{"formula": "Al-substituted polar orthorhombic Hf0.5Zr0.5O2 with Al on 6.25% of cation sites and 1.56% of the O sites vacant to compensate it", "case": "film orientation (111), biaxial strain +2%, one Hf15Zr15Al2O63 SQS, switching path: uniform, via tetragonal", "xc": "r²SCAN+rVV10", "remark": "the tetragonal structure is distorted", "average anion displacement relative to the cations [angstrom]": 0.396, "effective charge of an anion over its travel [e]": -1.94}
{"formula": "MoO2Cl/Mo(111)", "xc": "detailed balance with unit sticking on rev-vdW-DF2", "remark": "this method missed its lab check on binding energies", "desorption rate constant at 200 °C, log10(k/s⁻¹)": -54.0, "desorption rate constant at 300 °C, log10(k/s⁻¹)": -41.2, "desorption rate constant at 400 °C, log10(k/s⁻¹)": -32.3}